When Ga2InLa4(10-11) surface (space group R-3m) (thickness t = 13.4 Å) is calculated with DFT-PBEsol, the workfunction is 2.8 eV.

When Ge3O4(010) surface (space group Pbam) (thickness t = 12.5 Å) is calculated with r²SCAN+rVV10, the calculated VBM–CBM gap is 2.0 eV.

When a neutral indium vacancy defect (Vac_In) in a sheet of NbInO3 (supercell of 30 atoms) is calculated with r²SCAN+rVV10, the net magnetic moment of the simulation cell (spin only) is 1 μ_B.

We ran DFT-PBEsol on MnTlSbI6(11-20) surface (space group P312) (thickness t = 11.3 Å) and found that its calculated VBM–CBM gap is 1.3 eV.

When Ga substituting for Al in Ba2CaPt7Al2 (space group C2/m) (1 in 6) is calculated with PET-MAD-S 1.6 (machine-learned potential), the substitution energy is 0.7 eV.

We ran rVV10 on the neutral helium interstitial (He_i) in tellurium(IV) bromide (space group C2/c) (tellurium-rich, 30 atoms/cell) (remark: doubtful: it relaxed to a cell whose proportions differ from the given one's by over 8%) and found that its defect formation enthalpy ΔH_f is 0.2 eV.

When Sb substituting for Ge in MgPt7Ge2Bi2 (space group Fmmm) (1 in 4) is calculated with SG4 (remark: doubtful: it includes the strain energy of another functional's geometry), the substitution energy is -0.1 eV.

We ran SCAN+rVV10 on iridium replacing iron (Ir_Fe) (8-fold site) in Fe5Si3 (space group P63/mcm) (1 in every 20 substituted) (remark: doubtful: it includes the strain energy of another functional's geometry) and found that its substitution energy is -0.1 eV.

We ran r²SCAN+SOC on antimony replacing sulfur (Sb_S) (4-fold site) in Ta2MgS4 (space group Imm2) (1 in every 20 substituted) (remark: doubtful: it includes the strain energy of another functional's geometry) and found that its substitution energy is 3.2 eV.

We ran DFT-HSE06 on neutral antisite molybdenum on the tantalum sublattice (Mo_Ta) in MoNbTaP3 (space group Cm) (supercell of 36 atoms) and found that its electronic DOS in a window of about ±0.4 eV centered on the Fermi energy is 0.344 states/eV per atom.

We ran MS-PBEl on Ru4Ir5Co3 (space group P3m1) and found that its electronic DOS in a window of about ±0.4 eV centered on the Fermi energy is 0.988 states/eV per atom, its spin polarisation near the Fermi level is -0.97 % and its maximum local spin moment is 1.713 μ_B.

When a two-dimensional crystal of Sn2TaS4Se2 (space group C2/m) (layer count 1) is calculated with HSE06+D3(BJ), the calculated VBM–CBM gap is 0.0 eV.

When tin replacing aluminum (Sn_Al) in Heusler AlNi2V (1 in every 8 substituted) is calculated with GAM, the substitution energy is 0.5 eV.

We ran DFT-r2SCAN on neutral antisite hafnium on the cobalt sublattice (Hf_Co) (13-fold site) in Co6Hf2B (space group P4/mmm) (36-atom simulation cell, with respect to the elemental phases) and found that its defect formation enthalpy ΔH_f is 0.7 eV.

We ran PBEsol+D3 on bismuth replacing antimony (Bi_Sb) (site 3 of 3) in In6P2AsSb3 (space group Pm) (1 in every 6 substituted) (remark: doubtful: it includes the strain energy of another functional's geometry) and found that its substitution energy is 0.4 eV.

When neutral antisite titanium on the molybdenum sublattice (Ti_Mo) (8-fold site) in MoTi (space group Pmmn) (supercell of 32 atoms) is calculated with r²SCAN+SOC, the electronic DOS in a window of about ±0.4 eV centered on the Fermi energy is 1.004 states/eV per atom.